DFT results

compound & symmetry & case & theory & remark & result \\
\hline
tetragonal Ag7Co & I4/mmm & - & PBEsol+DMFT & - & calculated VBM–CBM gap 0.0 eV \\
orthorhombic CuSrBaP2 & Cmc2_1 & - & PBEsol+D3(BJ) & - & near-Fermi-level density of states (DOS, window half-width ≈ 0.2 eV) 0.606 states/eV per atom \\
Ca2WTiO6 & C2/m & - & PBEsol & - & lowest optical phonon frequency at Γ (imaginary shown as negative) 93.14 cm-1 \\
In2Al3P5 & R3m & +2% biaxial strain in the (0001) plane & TPSS & - & average electron effective mass 0.37 mₑ \\
Hf2CN & I41/amd & - & LDA & doubtful: it includes the strain energy of another functional's geometry & energy relative to the Pmm2 ordering -8.221 meV/atom \\
Fe3Co3Pd2 & P4mm & at 3 GPa & TM & - & magnetization M 1.8 μ_B/atom \\
tetragonal Al4Ga2P3Sb3 & P-4m2 & under biaxial strain of -2.4% in the (001) plane & PBEsol & - & average electron effective mass 0.27 mₑ \\
trigonal AlIn2N3 & P3m1 & - & PET-OMat-S (machine-learned potential) & - & average volume per atom 14 Å3/atom \\
tetragonal Cu2KRbC4 & P-4m2 & - & MGGAC & doubtful & hole eff. mass (directional harmonic avg.) 1.189 mₑ \\
rhombohedral V3HfO6 & R-3 & under biaxial strain of -1.6% in the (0001) plane & HSE06 & - & calculated lowest direct band-gap energy E_dir 2.446 eV; E_strained − E_unstrained 5.754 meV/atom; mean biaxial stress (tension positive) -4.733 GPa \\
Cu4Hf2Te5S & Cm & - & LDA & doubtful: it includes the strain energy of another functional's geometry & formation energy from the elements -0.5 eV per atom \\
triclinic Au2La3CaSi2 & P1 & - & BLYP & - & calculated VBM–CBM gap 0.0 eV \\